| compound | space group | theory | remark | ΔEf [eV atom⁻¹] |
|---|---|---|---|---|
| V2Re2C3 | C2/m | DFT-PBEsol | - | -0.16 |
| Rh3Co2 | Cmmm | BEEF-vdW | - | 0.06 |
| MoMn2Ga | Fm-3m | BEEF-vdW | doubtful | 0.01 |
| ZrTi3Pt4In2Sb2 | C2 | DFT-HSE06 | - | -0.99 |
| RuRh4Ni5 | P3m1 | AM05 | doubtful: it includes the strain energy of another functional's geometry | 0.10 |
| Fe2MnNi4 | Imm2 | DFT-HSE06 | doubtful: it includes the strain energy of another functional's geometry | 0.06 |
| Co3AgCu2Au2 | R3m | DFT-PBEsol | - | 0.24 |
| Cu2CdSnSe4 | Aem2 | PET-OMAD-S (machine-learned potential) | - | -0.28 |